{"compound": "an O vacancy with added 2 H near the interface of orthorhombic Hf0.5Zr0.5O2(100) on amorphous Al2O3", "system": "0.7 Å into the amorphous Al2O3 from interface 1", "method": "HISS", "remark": "one site in one model; a lower structure may be missing; not checked against measurements", "total energy gain from adding 2 free H atoms, charge state +2 throughout [eV]": 4.62, "binding energy (positive if bound) relative to 2 free H atoms (Fermi level at mid-gap of orthorhombic Hf0.5Zr0.5O2) [eV]": 4.62}
{"compound": "regular Ge-Ge bond with 2 added H atoms near the GeO2/Ge(001) interface", "system": "1.1 Å into the Ge from interface 1", "method": "r2SCAN meta-GGA", "remark": "one site in one model; not checked against measurements", "total energy gain from adding 2 free H atoms, charge state 0 throughout [eV]": 4.23, "binding energy w.r.t. 2 gas-phase H atoms (positive when bound), Fermi level at the valence band edge of Ge [eV]": 4.23, "binding energy relative to 2 atomic H (positive if bound), Fermi level at the center of the Ge bandgap [eV]": 4.23, "energy to remove 2 H atoms to the free-atom limit, Fermi level at the bottom of the Ge conduction band [eV]": 4.23}
{"compound": "complex of one nitrogen vacancy and 2 hydrogen atoms near the interface of Al2O3 on Al0.25Ga0.75N(0001)", "system": "1.5 Å into the Al0.25Ga0.75N from interface 1, the Ga face, (0001), of Al0.25Ga0.75N against Al2O3", "method": "r2SCAN meta-GGA", "remark": "one site in one model; the defect moves or rebonds away from this site; not checked against measurements", "total energy gain from adding 2 free H atoms, charge state +1 throughout [eV]": 3.66, "dissociation energy into 2 free H atoms, Fermi level at the CBM of Al0.25Ga0.75N [eV]": 4.58}
{"compound": "V_O + 2H defect close to the interface of SiO2 on the polar faces of GaN", "system": "1.4 Å into the amorphous SiO2 from interface 2, the N face, (000-1), of GaN against SiO2", "method": "HSE06 hybrid DFT", "remark": "one site in one model; includes a wider rearrangement of the stack; not checked against measurements", "total energy gain from adding 2 free H atoms, charge state +2 throughout [eV]": 4.50, "energy to remove 2 H atoms to the free-atom limit, Fermi level at the GaN midgap [eV]": 4.50}
{"compound": "V_As+2H defect near the interface of Al2O3 on In0.5Ga0.5As(001) with an As-terminated surface", "system": "1.1 Å into the In0.5Ga0.5As from interface 1, the upper As-terminated (001) face of In0.5Ga0.5As against Al2O3", "method": "r2SCAN meta-GGA", "remark": "one site in one model; the passivant doesn't stay bonded at the defect; its depth differs with its charge; not checked against measurements", "total energy gain from adding 2 free H atoms, charge state +3 throughout [eV]": 3.91, "total energy gain from adding 2 free H atoms, charge state +2 throughout [eV]": 4.02}
{"compound": "an O vacancy with added 2 H near the interface of orthorhombic Hf0.5Zr0.5O2(100) on amorphous SiO2", "system": "0.6 Å into the amorphous SiO2 from interface 1", "method": "r2SCAN meta-GGA", "remark": "one site in one model; includes a wider rearrangement of the stack; not checked against measurements", "total energy gain from adding 2 free H atoms, charge state +2 throughout [eV]": 4.53, "binding energy (positive if bound) relative to 2 free H atoms (Fermi level at mid-gap of orthorhombic Hf0.5Zr0.5O2) [eV]": 4.53}
{"compound": "O-deficient site (V_O) with 2 H added, close to the a-Al2O3/a-InGa3Zn2O8 interface", "system": "0.7 Å into the amorphous Al2O3 from interface 1", "method": "HSE06 hybrid DFT", "remark": "one site in one model; includes a wider rearrangement of the stack; an unsure charge correction; a lower structure may be missing; not checked against measurements", "total energy gain from adding 2 free H atoms, charge state +2 throughout [eV]": 3.80}
{"compound": "O vacancy decorated with 2 H atoms in the interfacial region of HfO2 on Ge(001)", "system": "0.4 Å into the amorphous HfO2 from interface 1, the upper (001) face of Ge against HfO2", "method": "HSE06 hybrid DFT", "remark": "one site in one model; includes a wider rearrangement of the stack; not checked against measurements", "total energy gain from adding 2 free H atoms, charge state 0 throughout [eV]": 5.57, "energy to remove 2 H atoms to the free-atom limit, Fermi level at the bottom of the Ge conduction band [eV]": 5.57}